Simulation summary

formula & case & functional & remark & Zr 3d binding energy relative to gas-phase ZrF4 (solid referenced to the Fermi level, gas to the vacuum level) [eV] \\
\hline
orthorhombic Hf0.5Zr0.5O2 thin film between (111)-oriented TiN electrodes & Zr atom (bonded to 5 O at 2.10 to 2.29 Å; 2.5 Å into the orthorhombic Hf0.5Zr0.5O2 from the electrode's outer plane that the polarization points towards) in a stack & r2SCAN ΔSCF & atoms' shifts narrowly missed their lab check; one small model of the interface; the stack's own moments are left out; a final state screened by an electron from the metal, up to 1 eV under the poorly screened one; the oxide's binding energies are probably too high & -10.83 \\
TiN(001)/monoclinic ZrO2(010)/TiN(001) capacitor & Zr atom (bonded to 6 O at 2.05 to 2.21 Å; 3.5 Å into the monoclinic ZrO2(010) from the electrode's outer plane) in a stack & LAK ΔSCF on r2SCAN geometries & atoms' shifts narrowly missed their lab check; one small model of the interface; the stack has a lower, rebuilt form; the stack's own moments are left out; a final state screened by an electron from the metal, up to 1 eV under the poorly screened one; the oxide's binding energies are probably too high & -9.01 \\
Pt/a-ZrO2/Pt junction with (111)-oriented electrodes & Zr atom (bonded to 4 O at 1.93 to 2.14 Å and 2 Pt at 2.78 to 2.93 Å; 2.3 Å into the amorphous ZrO2 from the electrode's outer plane) in a stack & r2SCAN ΔSCF & atoms' shifts narrowly missed their lab check; one small model of the interface; the oxide's binding energies are probably too high & -10.44 \\